DFT results

Al4P3As (R3m)
functional: SevenNet-l3i5 (machine-learned potential)
G_VRH: 38.82 GPa
Young's modulus (Voigt–Reuss–Hill average): 100.6 GPa
elastic stiffness constant C11: 144.7 GPa
elastic stiffness constant C12: 57.62 GPa
elastic stiffness constant C13: 45.32 GPa
elastic stiffness constant C33: 151.6 GPa